Task: estimate the DD-PBE0 on HSE06 geometries result for technetium on the gallium site in zincblende GaP (charge -1, spin 1/2, about C3v symmetry, nucleus: P with 4 Ga at 2.35 to 2.36 Å, 5.88 Å from the atom with the most spin, mean of 3 alike).
Answer: spin density integrated over the atom's Voronoi cell 0.009 electrons

Task: estimate the RPBE//rev-vdW-DF2 result for Mo(NH3)(PF3)3 adsorbed on Mo/N-terminated β-Mo2N(001) (remark: the same calculation in rev-vdW-DF2 missed its lab check; some starts fell apart, so it may be short-lived).
Answer: formation energy relative to Mo(s), HF(g), PH3(g), NH3(g) and H2(g) -4.33 eV

Q: What does r2SCAN give for an In atom (bonded to 5 O; to 6 O without the defect; 2.50 Å from the defect) at an O vacancy with one H 3.0 Å away (charge -1; as H on metal; the missing O was bonded to 2 Ga and 1 Zn; the metals nearest to the vacant site are Zn at 1.8 Å, In at 2.0 Å, In at 2.5 Å, Ga at 3.3 Å and Ga at 3.5 Å) in amorphous mixed oxide of indium, gallium and zinc in the atomic proportions 2:3:1 (remark: such values missed their lab check, which had only other elements; a learned potential made the glass; metals trap two of the electrons, and in HSE06 such forms are almost never as stable as charge +1; includes a lasting rearrangement of the glass)?
A: The QCC C_Q for In-115 is 205 MHz and the asymmetry ηQ of the quadrupole coupling tensor is 0.40.

Q: What does PBEsol give for Al-doped zinc-blende ZnO (12.5% of cation sites) with 6.25% compensating cation vacancies (zero stress, one Zn39Al6O48 special quasirandom structure (SQS)) (remark: the same calculation in HSE06 missed its lab check)?
A: The theoretical energy band gap (counting any defect levels) is 0.7 eV.

Task: estimate the r2SCAN result for zinc blende GaN co-doped with 12.5% Zn and 12.5% Sn on the cation sites (zero stress, one Ga36Zn6Sn6N48 special quasirandom structure (SQS)) (remark: not checked against measurements).
Answer: energy relative to the wurtzite-type (B4) structure -11.5 meV per formula unit

Task: estimate the DLPNO-CCSD(T)/CBS//B3LYP-D4 plus ωB97M-V/SMD solvation result for Si–Si bond cleavage in the silicon cluster model SiH3-SiH3 by OH⁻ in aqueous solution (2 added explicit waters, c(etchant) = 1 mol/L, along the associative path) (remark: this method missed its lab check).
Answer: Gibbs energy change ΔG for forming the prereaction complex from the separated reactants at 25 °C 29.3 kJ/mol, relative Gibbs energy of TS1 (Si-O formation, 25 °C, separated reactants taken as zero) 42.2 kJ/mol, Gibbs free energy at 25 °C of adduct intermediate Int1 referenced to the infinitely separated reactants 28.9 kJ/mol, ΔG of the second intermediate vs. separated reactants (bond broken, new group bound to the center, 25 °C) 14.9 kJ/mol, relative Gibbs energy of the third transition state (hydrogen transfer, 25 °C, separated reactants = 0) 19.2 kJ/mol and relative free energy of the product complex (PC) at 25 °C, with the sum of the isolated reactants set to zero -83.4 kJ/mol

Q: What does r²SCAN+rVV10 give for the ligand transfer F* + TiCl4 → Cl* + TiFCl3, which hands Cl to a top Al atom (originally bonded to 3 O and 3 F; already with 2 Cl in place of as many F) on fluorinated α-phase Al2O3(0001) with 15.3 F per square nanometre (periodic surface cell, 1.37 nm² in area) (remark: not checked against measurements)?
A: The adsorption energy before reaction (negative if bound) is -0.36 eV.

Q: What does LAK on r²SCAN geometries give for an O atom (bonded to 1 In, 1 Ga and 1 Zn; 2.69 Å from the defect) at an O vacancy holding one H (charge -1; as H on metal; the missing O was bonded to 2 In and 1 Zn; nearest metals In at 1.8 Å, In at 1.9 Å, Zn at 2.2 Å, Ga at 2.8 Å and Ga at 3.0 Å) in amorphous InGaZnO4 (remark: such values missed their lab check; a learned potential made the glass; the structure isn't a minimum in HSE06; it may ionize in a larger cell; metals trap two of the electrons, and in HSE06 such forms are almost never as stable as charge +1)?
A: The ¹⁷O quadrupole coupling constant (C_Q) is 3.57 MHz.

Q: What does HSE06 give for the (Zn(Ga) + Mg(Ga)) complex in β-gallium sesquioxide (C2/m, no. 12) (minimum-energy configuration at every charge state) (remark: the pair may not be bound; not checked against measurements)?
A: The relaxation volume at charge -2, Fermi level at the top of the valence band is 6.8 Å3, the relaxation volume ΔV_rel of the -2 charge state, Fermi energy at the conduction band edge is -8.0 Å3, the strain derivative of the defect formation energy, dE_f/dε, for biaxial tension in the (001) plane, q = -2, EF at the VBM is -110 meV/% and the dE^f/dε under [100] uniaxial tension, charge state -2, EF = EV is -25 meV/%.

Q: What does r2SCAN give for the (H(i) + C(N)) complex in cubic boron nitride (F-43m, no. 216) (charge 0, Cs symmetry, local vibrational mode: the highest of 2, mainly a stretch of C-H)?
A: The harmonic frequency is 3232 cm-1, the wavenumber ν̃ in the harmonic approximation for ²H on the defect's H site is 2377 cm-1 and the harmonic LVM frequency (defect carbon as ¹³C instead of ¹²C) is 3223 cm-1.

Task: estimate the r²SCAN+rVV10 result for initially bare Rh(111), after adsorbing 8.0 I per nm² (0.75 nm² cell) (remark: from a provisional projection; r2SCAN+rVV10's magnetism here may be an artefact).
Answer: avg. ICOHP (Rh–Rh back bonds, intact), before modification, surface Rh binding 1 added I -1.27 eV and mean ICOHP of the intact Rh–Rh back bonds after modification, for surface Rh bonded to 1 added I -1.23 eV

Q: What does HISS give for Sc on Al's site in rhombohedral LaAlO3 (R-3c) (net spin 1 μB at charge +1 and 0 μB at charge 0) (remark: such values missed their lab check)?
A: The effective phonon energy at charge +1, +1/0 configuration coordinate is 32 meV, the reorganisation energy λ for q = 0, starting at the q = +1 equilibrium geometry is 1.44 eV, the SHR in charge state 0, from the geometry of charge state +1 is 35, the effective phonon energy at charge 0, +1/0 configuration coordinate is 36 meV and the emission linewidth at 0 K for electron capture by the +1 charge state is 0.62 eV.

Task: estimate the r²SCAN+rVV10 result for the reaction Hf(tfac)3* + Cl* → Hf vacancy + HfCl(tfac)3(g) (tfac = trifluoroacetylacetonate) at a top Hf atom (originally bonded to 4 O and 3 Cl) on chlorinated (-111)-oriented slab of monoclinic HfO2 with 9.2 × 10¹⁴ chlorine atoms per cm² (periodic surface cell, 1.31 nm² in area) (remark: not checked against measurements; crowded by its periodic images; includes the strain of a crowded layer; may include a rearrangement of the surface).
Answer: ΔE_des of the etch product 2.12 eV

Task: estimate the HSEsol result for the (Cd(Ga) + Ca(Ga)) complex in gallium mononitride (minimum-energy configuration at every charge state) (remark: the spin is unsure; not checked against measurements).
Answer: lowest eigenvalue of the elastic dipole tensor in charge state 0 (positive for lattice expansion) 18.7 eV, intermediate principal elastic dipole component, charge 0 (sign convention: positive = expansive) 27.4 eV and largest principal value of the elastic dipole tensor in charge state 0 (positive for lattice expansion) 27.9 eV

Q: What does rev-vdW-DF2 give for the Si-terminated (021) surface of C49-TiSi2 containing one Mg-on-Ti point defect at a depth of 1.3 Å (a < c < b, off-site Mg after relaxation) (remark: the real surface would probably be partly covered by its own adatoms)?
A: The vertical offset of Mg above the highest atoms of the clean substrate is -0.46 Å, the Δr(Mg) relative to the lattice site is 0.85 Å, the shortest Mg–Si distance is 2.67 Å, the shortest Mg–Ti distance is 3.18 Å, the Mg Bader charge is 1.49 e and the Δr_max (host atoms) is 0.31 Å.

Task: estimate the HISS + one-dimensional multiphonon theory with HSE06 coupling result for a Cr(In) center in indium monophosphide (total magnetic moment 2 μB for q = +1 and 3 μB for q = 0) (remark: may be a broken-symmetry spin state; such values missed their lab check badly, and real capture can be far faster).
Answer: direct NMP hole capture cross section, 300 K, charge state 0 1.4e-14 cm²